First-principles data

We ran r²SCAN on r²SCAN+rVV10 geometries on a C atom (bonded to 2 O and C) of intact adsorbed acetic acid on wurtzite ZnO(10-10) fluorinated to 11.9 F/nm² (θ = 0.75 nm⁻²) (remark: the surface is metastable, as it has a lower form) and found that its Bader charge of C (ground state) is 1.60 e.
We ran rev-vdW-DF2 on the band of the O-H stretch of OH bonded to Si (one mode per cell) at the reacting site before the step O-SiMe3* + SiH2(NEt2)2 → O-SiH2(NEt2)* + SiMe3(NEt2) (earlier: SiMe3(NMe2) binds at O-H and loses NMe2 as HNMe2) on α-cristobalite SiO$_{2}$(101) slab bearing 4.9 single silanols (≡Si-OH) per square nanometer of surface (cell covering 1.6 square nanometres) (remark: not checked against measurements) and found that its infrared intensity (per cell, field normal to the surface) is 27 km/mol.
When monolayer ZrS2 on a polar monolayer of CuInP2Se6 (√3×√3 on 1×1 cells, rotated by 30°, the polar layer strained to fit, the polar layer's dipole away from ZrS2, which lies on its side without the Cu) is calculated with r²SCAN+rVV10 (remark: not checked against measurements), the valence band maximum relative to the vacuum above (at Γ in the supercell's folded zone) is -6.011 eV, the share of the valence band maximum on layer 1 from the bottom is 100 %, the share of the valence band maximum on layer 2 from the bottom is 0.00 %, the conduction band minimum relative to the vacuum above (at M in the supercell's folded zone) is -5.296 eV, the share of the conduction band minimum on layer 1 from the bottom is 2 % and the share of the conduction band minimum on layer 2 from the bottom is 98 %.
We ran RPBE//rev-vdW-DF2 on the loss of one F atom from adsorbed CH$_{3}$F to the Rh(100) surface, leaving CH$_{3}$* and F* (remark: a lower path, on which other bonds change too, may exist) and found that its energy of the transition state relative to the gas-phase reactant is 1.73 eV.
When the aq. reaction producing SiH(OH)$_{3}$ + SiF$_{3}$(OH) from H$_{2}$O + Si(OH)$_{3}$(SiF$_{3}$) (undissociated species, c = 1 mol/L, pure H2O as implicit solvent only) is calculated with ωB97M-V/SMD//B3LYP-D4 (remark: checked against only a few measurements), the Gibbs energy of reaction at 25 °C is -135.2 kJ/mol and the electronic energy of reaction is -116.9 kJ/mol.
When the reaction H(g) → H(surface) on H/GaN(10-10) with 4.1 H atoms nm⁻² adsorbed on the originally clean surface (simulation cell with a 0.99 nm² cross-section parallel to the surface) is calculated with RPBE//r²SCAN+rVV10 (remark: not checked against measurements), the mean reaction energy (from zero up to this coverage) is -3.12 eV.
When a Ga antisite on the As site paired with C on the As site (Ga$_{As}$–C$_{As}$) in cubic gallium monoarsenide (defect charge of -1) is calculated with r2SCAN, the Bader charge of Ga (one atom 1.4 Å from the defect's centre) is 0.71 e, the Bader charge of Ga (one atom 2.1 Å from the defect's centre) is 0.00 e, the Bader charge of Ga (mean over 2 atoms 2.9 Å from the defect's centre) is 0.82 e, the Bader charge of Ga (mean over 2 atoms 3.0 Å from the defect's centre) is 0.44 e, the Bader charge of As (mean over 2 atoms 3.4 Å from the defect's centre) is -0.68 e and the Bader charge of Ga (one atom 4.0 Å from the defect's centre) is 0.80 e.
We ran HSE06 on r²SCAN geometries on rutile GeO$_{2}$:Sb (P42/mnm) with Sb_Ge on 6.25% of Ge sites, 2.2×10²¹ cm⁻³ (neutral dopants in a periodic supercell, undoped r2SCAN lattice parameters, without SOC) (remark: not checked against measurements) and found that its dopant scattering potential for electrons (rms matrix element times cell volume, between states 0.90 Å⁻¹ apart and 1.89 eV from the band edge) is 110 eV Å³.